Simulation summary

BiSbI6 (R-3) was studied in PET-OMat-S+D3(BJ) (machine-learned potential), where its elastic constant C44 equals 5.75 GPa, its largest normal-mode wavenumber at the simulation cell's Brillouin-zone center equals 164.9 1/cm and its energy of mixing ΔE_mix (reference states: BiI3 and SbI3, both in space group R-3) equals 0.647 meV/atom.
Within r2SCAN+rVV10, BN (P-6m2) is found to have an elastic constant C44 of 6.58 GPa.